- Sb2Se2Te (R-3m, no. 166), uniaxial strain ε = -1% along [1-100]: DFT-LDA (remark: doubtful: the gap is so narrow that the bands may be crossed or inverted) calculated smallest direct gap 0.066 eV
- WSeS, nanosheet, uniaxial Δa/a0 = +1.5%, with a the shortest lattice vector: DFT (PBE) hole mass (harmonic mean over directions) 0.432 m_e, energy relative to the unstrained cell 2.519 meV/atom, uniaxial stress, positive in tension 1.808 N/m